Compound & Case & Method & Remark & Result \\
\hline
a single Ru adatom on diamond(111), with one H on each top C atom & - & r2SCAN+rVV10 & it has partly or wholly broken a bond of the surface & d$_{min}$(adatom–H) at the lowest-energy adsorption site 1.59 Å; vertical adatom height in the most favourable adsorption site, referenced to the clean surface's outermost atom 0.91 Å; q$_{Bader}$ at the most stable adsorption site 0.39 e; magnitude of the adatom's Hirshfeld magnetic moment (spin only) at the lowest-energy site 1.87 μ_B \\
amorphous Ga-Zn oxide (Ga:Zn = 2:1) & O atom (bonded to 2 Ga and 1 Zn; 2.92 Å from the defect) at interstitial H (charge -1; as H on metal; nearest metals Zn at 1.7 Å, Zn at 1.8 Å, Zn at 1.9 Å, Ga at 3.1 Å and Ga at 3.5 Å) & r2SCAN & not checked against measurements; a learned potential made the glass; usually not the lowest form at this charge; includes a lasting rearrangement of the glass; without the cell's charged background, about 0.2 eV higher per unit of positive charge; with the core hole its sign may differ & initial-state contribution to the O 1s binding energy shift from the average over O atoms in the defect-free film -0.23 eV; ΔE$_{B}$(O 1s, initial state) with respect to the same site in the defect-free cell 0.33 eV \\
In$_{2}$O$_{3}$ in the amorphous state & O atom (bonded to 4 In; 3.14 Å from the defect) at interstitial H (charge +1; as a hydroxyl; nearest metals In at 2.5 Å, In at 2.5 Å, In at 2.6 Å, In at 2.7 Å and In at 2.8 Å) & LAK on r2SCAN geometries & such values missed their lab check; a learned potential made the glass & C_Q (e²qQ/h) of ¹⁷O 1.77 MHz \\
NH$_{2}$⁺ + WCl$_{3}$ + 2e⁻ fragmentation channel of gas-phase WCl$_{3}$(NH$_{2}$) under electron impact & - & CCSD(T)//ωB97X-D3(BJ) & not checked against measurements & thermodynamic energy threshold E$_{thr}$ at 0 K 14.67 eV \\
SiO$_{2}$(101) (α-cristobalite, single SiOH: 4.9 nm⁻²) & surface O atom (bonded to Si, and to Mo of the adsorbate; 0.4 Å below the adsorbate-free surface's top heavy atom) beside the adsorbed product of the step O-Mo(NtBu)2(NMe2)* + O → O-Mo(NtBu)2(NMeCH2)* + OH (earlier: Mo(NtBu)2(NMe2)2 binds at O-H and loses NMe2 as HNMe2), adsorbate coverage of 0.61 per nm² & PBEsol ΔSCF on r2SCAN+rVV10 geometries & its lab check passed, but had no case like this; the product may have lower forms & oxygen 1s ionisation energy referred to the adsorbate-free surface's vacuum level after calibration against a single measured line 536.46 eV; O 1s core-level shift with respect to the substrate line -1.49 eV \\
Mo interstitial in a-La$_{2}$O$_{3}$ & charge state +3, averaged over the lowest-energy site in each cell & r2SCAN & this method missed its lab check; a learned potential made the glass & distance from Mo to its nearest neighbor 2.11 Å \\
gas-phase dissociative electron attachment e⁻ + HNEtMe → CH3NHCHCH3⁻ + H & parent molecule: ethylmethylamine & PBE0-D3(BJ)//ωB97X-D3(BJ) & not checked against measurements & thermodynamic energy threshold E$_{thr}$ at 0 K 4.22 eV \\
Sn single atom on defective free-standing 1H-MoSe$_{2}$ monolayer with one missing Mo atom & relaxed adsorbed position, 80 atoms per periodic cell of the sheet & r2SCAN+rVV10 & - & energy of the highest occupied state referenced to the atom-side vacuum level -5.10 eV; LUMO level, with the atom-side vacuum level as zero -4.75 eV \\
reaction [Sn(H$_{2}$O)$_{5}$]²⁺ + SO$_{4}$²⁻ ⇌ [Sn(SO$_{4}$)(H$_{2}$O)$_{3}$] + 2 H$_{2}$O in aqueous solution & ligand, in any protonation state: sulfate & LC-ωPBE-D3(BJ)/SMD//B3LYP-D4 with no outer waters & the same calculation in ωB97M-V/SMD missed its lab check; the method's mean absolute error on like measurements is 8.8 log units & log10 of the stability constant at 25 °C 15.5 \\
Ti-site Cu in amorphous Ti$_{42}$Si$_{8}$N$_{50}$ & mean value over the sites sampled & r2SCAN & a learned potential made the glass & electrons lost by Cu according to Bader charge analysis 0.51 e; atoms-in-molecules (AIM) volume of Cu 12.5 Å3; magnetic moment on Cu 0.0 μ_B; distance from Cu to its nearest neighbor 1.93 Å \\
single N-for-O substitution in a low-density model of amorphous InGaZnO$_{4}$ at 5.24 g/cm³ & parent site O, CN = 3: Ga (1.82 Å), Zn (1.90 Å), In (2.11 Å) & HSE06 (relaxed in HSE06) & a learned potential made the glass; not checked against measurements, and a related check on crystals missed; one site in one model; includes a lasting rearrangement of the glass & effective electron correlation energy (U) 0.68 eV \\
m-hafnium(IV) oxide & Mo in an interstitial position (Mo$_{\mathrm{i}}$), total spin moment of 1 μB in the -3 charge state and 0 μB in the -4 charge state & r2SCAN & one charge is never the lowest (negative U); one charge would lose its carrier to a band; such energies were too low in their lab check & vertical photoionization energy for electron emission from charge state -4 0.69 eV \\
Pca2_1 Hf$_{0.5}$Zr$_{0.5}$O$_{2}$(111) ferroelectric capacitor with Rh(111) electrodes under short-circuit boundary conditions & 8-cation-layer film, cation-ordered, fcc Rh electrodes strained to the film's lattice, monodomain, sharp interfaces, polarization referenced to the cubic fluorite phase & r2SCAN+rVV10 & not checked against measurements & through-thickness electric field in the film (positive along P, negative against it) 0.6 MV/cm \\
wurtzite AlN doped with B (8.33% of all cation sites), with the dopants filling adjacent c-planes in sequence & Al$_{44}$B$_{4}$N$_{48}$ cell at zero stress, uniform ferroelectric switching through the h-BN-like structure & r2SCAN+rVV10 & not checked against measurements & polarization reversal barrier 289.1 meV per formula unit; energy of the switched state relative to the initial state, with the dopant sites unchanged -0.1 meV per formula unit \\
hydrolysis of the Ge-H bond of GeH$_{2}$(SiH$_{3}$)-H (SiGe cluster model) in water & direct mechanism in pure water, no adduct, 3 extra explicit H2O & DLPNO-CCSD(T)/CBS//B3LYP-D4 plus ωB97M-V/SMD solvation & this method missed its lab check; ωB97M-V's barriers for Ge and SiGe are far above those from measured etch rates & Gibbs energy of activation at 25 °C taken as the largest increase from the reactants or any preceding minimum 210.8 kJ mol⁻¹; per-bond log10 TST rate (rate in s⁻¹) in water alone at T = 25 °C -24.1 \\
gaseous PH(SMe) & name: hydrido(methanethiolato)phosphorus & ωB97M-V//ωB97X-D3(BJ) & not checked against measurements & adiabatic IE 7.56 eV \\